Calculations on FeI$_2$ [P$\bar{3}$m1] with r2SCAN+rVV10 yield a calculated least direct gap of 0.76 eV. Calculations on perovskite CoHoO$_3$ (r2SCAN+U relaxed structure) with r2SCAN+U with independent particles and HSE06's gap, where absorption reaches 1 per μm (remark: 4f levels left out) yield a calculated optical gap of 3.30 eV.